Computed values

According to DFT-r2SCAN, an O atom (bonded to 2 In and 1 Ga; 3.05 Å from the defect) at an O vacancy (charge +2; the missing O was bonded to 3 In; nearest metals In at 2.2 Å, In at 2.4 Å, In at 2.7 Å, Ga at 2.8 Å and Zn at 3.3 Å) in amorphous In-Ga-Zn-O (In:Ga:Zn = 2:3:1) (remark: not checked against measurements; a learned potential made the glass; without the cell's charged background, about 0.2 eV higher per unit of positive charge; with the core hole its sign may differ) has an initial-state O 1s binding-energy shift (relative to its element's mean in the defect-free film) of 0.05 eV and an initial-state O 1s binding-energy shift (relative to the same atom without the defect) of 0.04 eV.

At the DFT-r2SCAN level, an O atom (bonded to 2 Ga and 1 Zn; to 1 In and 2 Ga without the defect; 2.58 Å from the defect) at an O vacancy (charge +2; the missing O was bonded to 2 Ga and 1 Zn; nearest metals Zn at 2.0 Å, Ga at 2.3 Å, Ga at 2.6 Å, In at 3.0 Å and Ga at 3.7 Å) in amorphous In-Ga-Zn-O (In:Ga:Zn = 1:4:1) (remark: not checked against measurements; a learned potential made the glass; includes a lasting rearrangement of the glass; without the cell's charged background, about 0.2 eV higher per unit of positive charge; with the core hole its sign may differ) shows an initial-state O 1s binding-energy shift (relative to its element's mean in the defect-free film) of 0.34 eV and an initial-state O 1s binding-energy shift (relative to the same atom without the defect) of 0.29 eV.